Calculated properties

DFT (PBEsol) predicts that MgRhPdGa (F-43m, #216) has a frequency of the lowest Γ-point optical mode (negative values denote imaginary frequencies) of 153.2 cm⁻¹.

r2SCAN+SOC gives Hf4NbMoC6 (C2/m, #12) a ΔE_f of -0.89 eV per atom.

r2SCAN meta-GGA gives SrCa3Te2S2 (Cmmm, #65) a ΔE_f of -2.11 eV per atom.

HSE06 hybrid DFT predicts that NaLi2BiCl6 (R3, #146) has a theoretical E_g of 4.93 eV.

HSE06 hybrid DFT gives InAl5As3P3 (P3m1, #156) (-2% biaxial strain in the (0001) plane) (remark: without LO-TO splitting) an ω_max(Γ) of 477 cm⁻¹.

MACE-MPA-0 (machine-learned potential) gives NaVNiAs2 (I-4m2) a bulk elastic modulus of 33 GPa.

PET-OMat-S (machine-learned potential) gives Au4CuSi (P4/mmm, #123) a second-order elastic constant C44 of 14.52 GPa, a Poisson's ratio ν_H in the Hill approximation of 0.462, a longitudinal wave velocity of the polycrystalline aggregate of 2.934 km/s, a polycrystalline transverse sound velocity of 0.780 km/s and a θ_D from the mean sound velocity of 100.9 K.

HISS gives Hf4TaW3Si4 (I-42m) (-1.5% biaxial strain in the (001) plane) a volume per atom of 16.5 Å^3/atom.

PBEsol+DMFT predicts that Ag2RuBr6 (R-3, #148) has a long-time d-shell moment in the paramagnet (maximum over sites) of 1.598 μB and a maximum instantaneous local moment of a d shell of 2.049 μB.

HSE06 hybrid DFT gives NbAgRu (P63/mmc) (on the lattice of NbCuAg) a frequency of the lowest Γ-point optical mode (negative values denote imaginary frequencies) of -80.20 cm⁻¹.

HSE06 hybrid DFT predicts that Sr2Y2O5 (C2/m, #12) (on the lattice of Sr2Sc2O5) has a frequency of the lowest Γ-point optical mode (negative values denote imaginary frequencies) of -132.3 cm⁻¹.

r2SCAN meta-GGA predicts that rutile-type RuO2 (+1% biaxial strain in the (110) plane) has an electron-phonon coupling parameter of 0.543 and an electron mean free path at room temperature of 5.573 nm.

r2SCAN meta-GGA predicts that NbRh2 (Cmmm, #65) (remark: without LO-TO splitting) has an ω_max(Γ) of 239 cm⁻¹.

PET-MAD-S 1.6+D3(BJ) (machine-learned potential) gives In2SbBi (P-4m2, #115) a volume per atom of 36.0 Å^3/atom.

HSE06 hybrid DFT predicts that YTi2AlC (P4/mmm) (remark: doubtful: it includes the strain energy of another functional's geometry) has a ΔE_mix vs. Pm-3m Y3AlC and Pm-3m Ti3AlC of 174.5 meV/atom.

r2SCAN meta-GGA gives YLuO2H2 (P-4m2) (on the lattice of LaYO2H2) (remark: without LO-TO splitting) an ω_max(Γ) of 1030 cm⁻¹.

r2SCAN+D3(BJ) gives Mo3S2SeTe3 (Cm, #8) (at 6 GPa) (remark: without LO-TO splitting) an ω_max(Γ) of 421 cm⁻¹.

rev-vdW-DF2 predicts that MgZrPdAl (F-43m, #216) has a theoretical E_g of 0.00 eV.

HSE06 hybrid DFT predicts that TiIrPtNi (Pmmm, #47) (remark: doubtful: the cells may be in different spin or electronic states, so their differences needn't come from the stated change) has a volume per atom of 13.5 Å^3/atom.

AM05 gives MgAs2 (I4122) (at 2 GPa) a theoretical E_g of 1.00 eV.

PET-OMat-S (machine-learned potential) gives Zr3Ru2NiGa3 (P-62m, #189) a G_VRH of 55.75 GPa, a Young's modulus E in the Hill approximation of 148.0 GPa, a second-order elastic constant C11 of 205.9 GPa, a second-order elastic constant C12 of 104.0 GPa, a second-order elastic constant C13 of 117.9 GPa and a second-order elastic constant C33 of 195.7 GPa.

r2SCAN+SOC predicts that ScTeSe (Cm, #8) has a volume per atom of 28.0 Å^3/atom.

r2SCAN meta-GGA gives HfTa2W3 (Amm2) a ΔE_f of 0.04 eV per atom.

HISS gives TaV2SiC4 (P3m1, #156) (-1% biaxial strain in the (10-10) plane) a volume per atom of 11.3 Å^3/atom.

DFT-LDA predicts that AlRuAs (P4/nmm, #129) has a density of states within about 0.2 eV of the Fermi energy of 0.288 states/eV per atom.

r2SCAN meta-GGA predicts that K3CuAg2C6 (C2/m, #12) has a mean bond length at the Cu site for 2-fold coordination of 1.834 Å and a mean bond length at the Ag site for 2-fold coordination of 2.027 Å.

TM gives Rb2KNbO4 (I-42m, #121) a CBM effective mass of 0.62 m_e.

r2SCAN meta-GGA predicts that CaCdSn2O6 (Imm2, #44) (on the lattice of CaMgSn2O6) has a static dielectric constant κ of 26.2.

r2SCAN meta-GGA gives MoGaSb (I4mm, #107) (on the lattice of MoAlSb) a mean nearest-neighbour distance of 2.761 Å and an average Ga-site bond length (10 nearest neighbors) of 2.839 Å.

DFT-LDA gives MgPO3 (R-3, #148) an average high-frequency dielectric constant of 4.988, a polarization-averaged long-wavelength refractive index of 2.233 and a signed birefringence (n_ε − n_ω) of -0.077.

HSE06 hybrid DFT predicts that Li2MgGeS4 (I-4, #82) has a theoretical E_g of 4.15 eV.

DFT (PBEsol) predicts that Ru2Si (P-62m) (remark: without LO-TO splitting) has an ω_max(Γ) of 469 cm⁻¹.